Within CCSD(T)//ωB97X-D3(BJ), the ionizing collision of an electron with a free SnH2(SiH3) molecule producing SnH(SiH3) + H⁺ + 2e (remark: not checked against measurements) is found to have a 0 K thermochemical limit for the reaction of 15.73 eV.
cubic Ta (Im-3m, #229) ((001)[100] shear loading, all other σij = 0) was studied in r²SCAN, where its strain perpendicular to the slip plane at a shear strain of 1.4% equals 0.0 %, its strain perpendicular to the slip plane at a shear strain of 3.5% equals 0.0 %, its strain perpendicular to the slip plane at a shear strain of 7% equals 0.1 %, its strain perpendicular to the slip plane at a shear strain of 10.5% equals 0.0 %, its strain perpendicular to the slip plane at a shear strain of 14% equals 0.2 % and its strain perpendicular to the slip plane at a shear strain of 17.5% equals 0.6 %.
wurtzite Al0.67Sc0.33N with Gd on 12.5% of the cation sites (stress-free, one quasi-random Al26Sc16Gd6N48 cell) was studied in r²SCAN, where its longitudinal sound velocity v33^D equals 7.56 km/s.
Within optB86b-vdW, a stack of α-In2Se3-type In2S3 (fourfold side down), α-In2Se3-type In2S3 (fourfold side up) and α-In2Se3-type In2S3 (fourfold side up) (bottom to top) in AbBcA BaCcB CbAaC stacking (stacking order: bottom → top, anions: uppercase) (remark: not checked against measurements) is found to have a lattice parameter fixed to that of the isolated monolayer of 3.882 angstrom.
An O atom (bonded to 4 In at 2.12 to 2.40 Å) in amorphous In2O3 (defect-free, quenched sample 1) was studied in r2SCAN with semicore states (remark: such values missed their lab check; a learned potential made the glass; the sign means little, as η is near 1), where its ¹⁷O quadrupole coupling C_Q (eQV_zz/h) equals 1.94 MHz.
The etch step (*Ge)3GeF + F2(g) → (*Ge)2GeF2 + *GeF (F2 breaking the Ge-Ge back bond) on hydrogen-terminated germanium (111) with one Ge-H bond per top-layer atom (in-plane cell area of 1.25 nm²) was studied in HSE06-D3(BJ)//r2SCAN+rVV10 (remark: not checked against measurements), where its ΔE_rxn from isolated reactants to product equals -5.40 eV.
Within detailed balance with unit sticking on optB88-vdW//rev-vdW-DF2, HF adsorbed on the Ru(0001) surface (remark: the same calculation in rev-vdW-DF2 missed its lab check on binding energies) is found to have a log10(kd/s⁻¹) for desorption at 200 °C of 11.7, a log10(kd/s⁻¹) for desorption at 300 °C of 12.0 and a log10(kd/s⁻¹) for desorption at 400 °C of 12.2.
Within LAK with a full core hole on r2SCAN geometries, an O atom (neighbours Ga at 1.87 Å (which has 4 O), In at 2.11 Å (5 O), In at 2.22 Å (6 O), In at 2.58 Å (4 O); 2.07 Å from the defect) at an O vacancy (charge 0; the missing O was bonded to 3 In and 1 Ga; nearest metals In at 1.3 Å, Ga at 2.0 Å, In at 2.4 Å, In at 2.5 Å and Zn at 3.1 Å) in amorphous In-Ga-Zn oxide (In:Ga:Zn = 1:2:1) (1 eV broadening, energy scale calibrated to ZnO's measured peak) (remark: such values missed their lab check; a learned potential made the glass) is found to have a X-ray absorption onset E_onset at the O K edge (0.25 Mb criterion) of 531.72 eV, an O K-edge XAS centroid (528–548 eV) of 538.37 eV, an O K-edge NEXAFS peak position (1st of 3) of 533.3 eV, an absorption peak position E_peak at the O K edge (peak 2 of 3) of 537.4 eV and an O K-edge XAS peak energy E_peak (3rd of 3) of 540.0 eV.
An O atom (bonded to 2 Ga and 1 Zn at 1.86 to 1.93 Å) in a-Ga-Zn-O (cation ratio Ga:Zn = 1:1) (defect-free, melt-quenched sample 1) was studied in r²SCAN (remark: such values missed their lab check; a learned potential made the glass), where its ¹⁷O quadrupole coupling C_Q (eQV_zz/h) equals 3.98 MHz and its EFG asymmetry parameter η equals 0.26.
Within PBE0-D3(BJ)//ωB97X-D3(BJ), the gas-phase dissociative electron attachment e⁻ + CrO2Cl(NH2) → CrO2(NH2)⁻ + Cl (remark: not checked against measurements; the double hybrid and the other functionals disagree) is found to have a 0 K thermochemical limit for the reaction of 0.80 eV.
A free-standing 0.39 nm thick (100) film of Pt (Fm-3m) (2 atomic layers, 300 K, current along [001]) was studied in PBEsol (remark: not checked against measurements), where its ballistic conductance per unit width for a Fermi level shift of -0.2 eV equals 6.00 G₀/nm, its ballistic conductance per unit width for a Fermi level shift of -0.1 eV equals 6.79 G₀/nm, its ballistic conductance per unit width for a Fermi level shift of +0.1 eV equals 9.16 G₀/nm and its ballistic conductance per unit width for a Fermi level shift of +0.2 eV equals 9.00 G₀/nm.
a cluster of 4 Ta atoms on a single layer of 1T-HfS2 (most stable structure located, not reacted with the substrate) was studied in PBEsol (remark: the same calculation in r2SCAN+rVV10 missed its lab check; a much lower form may have been missed; rests on an intact structure that is metastable against reacting with the surface), where its detachment energy of one atom to an isolated adatom equals 1.14 eV.
The reaction HfCl4 → HfCl3* + Cl* at a full inhibitor layer of iodoethane (bound by EtI → C2H5* + I*; 1.7 per nm²) on a-HfO2 with a surface OH coverage of 6.7 per nm² (A = 1.19 nm², P = 10 Pa) was studied in transition-state theory on r2SCAN+rVV10 (remark: not checked against measurements; one patch of a glass that a learned potential made; the product can fall back, so it assumes a further step that takes 1 s; with estimated vibrations), where its lg(r_net / s⁻¹) per site, competing pathways excluded, T = 150 °C equals -6.8, its lg(r_net / s⁻¹) per site, competing pathways excluded, T = 250 °C equals -5.4 and its lg(r_net / s⁻¹) per site, competing pathways excluded, T = 350 °C equals -4.8.
Within r2SCAN-D4//ωB97X-D3(BJ), the gas-phase dissociative electron attachment e⁻ + HSCH2CH2SH → HSCH2CH2S + H⁻ (parent molecule: 1,2-ethanedithiol) (remark: not checked against measurements) is found to have a 0 K thermochemical limit for the reaction of 2.89 eV.
Within r²SCAN, a Ga atom (bonded to 4 O; 3.26 Å from the defect) at interstitial H (charge -1; as a hydroxyl; nearest metals Ga at 2.4 Å, Ga at 2.5 Å, Ga at 2.9 Å, In at 3.1 Å and Ga at 3.3 Å) in non-crystalline In–Ga–Zn oxide with [In]:[Ga]:[Zn] = 1:4:1 (remark: not checked against measurements; a learned potential made the glass; metals trap two of the electrons, and in HSE06 such forms are almost never as stable as charge +1; without the cell's charged background, about 0.2 eV higher per unit of positive charge; with the core hole its sign may differ) is found to have an initial-state gallium 1s core-electron binding energy minus its mean value in the film without defects of 0.16 eV and an initial-state Ga 1s core-level shift (CLS) from the same atom's binding energy in the pristine structure of -0.02 eV.
A Ga atom (bonded to 4 O; 3.81 Å from the defect) at an O vacancy (charge 0; the missing O was bonded to 3 Ga; nearest metals Ga at 1.4 Å, Ga at 1.6 Å, Ga at 2.3 Å, Zn at 3.2 Å and Ga at 3.3 Å) in a-Ga-Zn-O (cation ratio Ga:Zn = 2:1) was studied in HSE06 on r2SCAN geometries (remark: such values missed their lab check; a learned potential made the glass), where its quadrupole interaction constant C_Q of the ⁷¹Ga nucleus equals -13.1 MHz.
Ar on Si's site in MoSi2 (I4/mmm) was studied in r2SCAN + defect scattering theory (remark: not checked against measurements; only the initial slope, as a whole at.% may add far less; may not be converged with the cell's size), where its orientationally averaged specific residual resistivity (dilute limit) equals 219 μΩ cm per at.%, its dρ_0,a/dc (c → 0) equals 135 μΩ cm per at.% and its c-axis residual resistivity per atomic percent in the dilute limit equals 386 μΩ cm per at.%.
Within LAK on r2SCAN geometries, an O atom (bonded to 3 In and 1 Zn; 3.68 Å from the defect) at an O vacancy holding one H (charge +1; as H on metal; the missing O was bonded to 1 In and 3 Zn; nearest metals Zn at 2.0 Å, Zn at 2.1 Å, Zn at 2.4 Å, In at 2.5 Å and In at 3.0 Å) in non-crystalline In–Ga–Zn oxide with [In]:[Ga]:[Zn] = 3:1:1 (remark: such values missed their lab check; a learned potential made the glass) is found to have a ¹⁷O quadrupole coupling C_Q (eQV_zz/h) of 1.73 MHz.
the gas-phase dissociative electron attachment e⁻ + BMeBr2 → BMeBr⁻ + Br was studied in r2SCAN-D4//ωB97X-D3(BJ) (remark: not checked against measurements), where its 0 K thermochemical limit for the reaction equals 3.74 eV.
the gas-phase reaction SiMe2(OMe)2 → SiMe(OMe)2 + Me was studied in CCSD(T)//PBE0-D3(BJ), where its ΔH_diss(298 K) of the bond equals 398.9 kJ mol⁻¹.
Within ωB97X-D3(BJ), gaseous Si(iPr)3⁻ (singlet, anion of: triisopropylsilicon) is found to have a Hirshfeld charge on Si of -0.08 e, a least positive Hirshfeld charge on one isopropyl ligand of -0.31 e and a most positive Hirshfeld charge on one isopropyl ligand of -0.30 e.
Within HSE06, a substitutional yttrium impurity in diamond cubic Si (Fd-3m, #227) (q = -1, with off-site relaxation of the yttrium atom) (remark: from a small supercell, whose images affect the defect strongly; rough, as an atom is too loosely held to be harmonic) is found to have an Y self-force constant along the softest principal axis of 4.9 eV/Å², an on-site force constant of Y along the intermediate principal axis of 4.9 eV/Å² and a largest eigenvalue of the on-site force-constant matrix of Y of 11.9 eV/Å².
Within r2SCAN+rVV10, Ag(111)-supported Mo5 cluster (lowest-energy 2D structure, lying flat) is found to have a minimum Mo–Mo distance within the cluster of 2.15 angstrom, a shortest distance to a surface Ag atom of 2.77 angstrom, a Q_Bader of the cluster of 1.05 e, a net Hirshfeld spin moment of the cluster of 3.3 Bohr magnetons and a metal–support adhesion energy of the whole cluster, with the free cluster held in its adsorbed shape (positive if bound) of 7.69 eV.
O impurity in the (111) Σ7 twist grain boundary of FCC Cu (A = 1.16 nm² per solute) was studied in PBEsol (remark: only its sign in r2SCAN was checked against measurements), where its Rice-Wang strengthening energy per solute atom (positive = strengthening, negative = embrittling), solute in its most stable site on either fracture surface equals -1.21 eV.
Substitutional nickel on the titanium site in tetragonal BaTiO3 was studied in r2SCAN with HSE06 band edges (remark: the perfect host is probably unstable at 0 K; this method missed its lab check on levels), where its zero-phonon transition energy for electron capture by the q = 0 defect equals 2.31 eV, its relaxation energy for electron capture in charge state 0 equals 1.20 eV, its mean phonon energy ħω for electron capture at q = 0 equals 60 meV, its lower bound on the electron–phonon coupling strength (Huang–Rhys S) for electron capture at defect charge 0 equals 20.0, its classical barrier height Eb for radiationless electron capture at defect charge 0 equals 0.26 eV and its PL band width W(300 K) for electron capture by the 0 state equals 0.70 eV.
AlFI2 on Al/Ni-terminated NiAl(110) was studied in r2SCAN+rVV10//rev-vdW-DF2 (remark: the same calculation in rev-vdW-DF2 missed its lab check; a bond is so stretched that an adsorbate may be little more than its pieces; some starts fell apart, so it may be short-lived), where its binding energy to the surface (negative if bound) equals -2.53 eV and its formation energy (reference phases: Al(s), HF(g), HI(g), H2(g)) equals -5.68 eV.
Within ωB97M-V//ωB97X-D3(BJ), gaseous Rh(hfac)(CO) (name: carbonyl(hexafluoroacetylacetonato)rhodium) is found to have an electronic energy difference (triplet minus singlet) of 0.36 eV.
the gas-phase dissociation Sn(OH)⁻ → Sn + OH⁻ was studied in ωB97M-V//ωB97X-D3(BJ) (remark: not checked against measurements; an atom's spin-orbit lowering may be too small), where its ΔE of dissociation at 0 K equals 2.80 eV.
Within detailed balance with unit sticking on rev-vdW-DF2, SiF3N(CH3)2/Mo3Si(110) (Si-terminated) (remark: this method missed its lab check on binding energies) is found to have a log10(kd/s⁻¹) for desorption at 200 °C of 11.6, a log10(kd/s⁻¹) for desorption at 300 °C of 12.5 and a log10(kd/s⁻¹) for desorption at 400 °C of 13.1.
Within r²SCAN, B trapped at a vacancy of Si in Ni3Si (Pm-3m) (B next to 12 Ni) (remark: not checked against measurements) is found to have a ZPE-uncorrected E_bind(B_i–vacancy) with attraction taken as positive of 2.20 eV and a vacancy trapping energy of interstitial boron with zero-point correction (positive when trapping is favorable) of 2.31 eV.
Within PBE0-D3(BJ) on r2SCAN+rVV10 geometries, one He atom in borophosphosilicate glass (BPSG) with 3 B and 2 P atoms per 14 Si atoms (Si28B6P4O75 cell) (most favorable site in one cell, center to nearest glass atom 2.97 Å before insertion, shortest contact after insertion 2.97 Å for He–O) (remark: not checked against measurements; the glass is a bond-switching model) is found to have an E(host + dissolved gas) − E(host) − E(free gas) of -0.05 eV.
the gas-phase reaction Pt(CO)3(CNMe) → Pt(CO)2(CNMe) + CO (CNMe: methyl isocyanide) was studied in a collision-limit estimate on PBE0-D3(BJ) (remark: not checked against measurements), where its common logarithm of an upper bound on the high-pressure-limit rate constant in s⁻¹ at 200 °C equals 11.7 and its common logarithm of an upper bound on the high-pressure-limit rate constant in s⁻¹ at 300 °C equals 12.8.